DFT results

At the HSE12s level, Ra2NaAg3Si2S8 (P2) (remark: doubtful: it includes the strain energy of another functional's geometry) shows an enthalpy of mixing ΔH_mix from the I222 end members RaAg2SiS4 and RaNa2SiS4 of -1.866 meV/atom.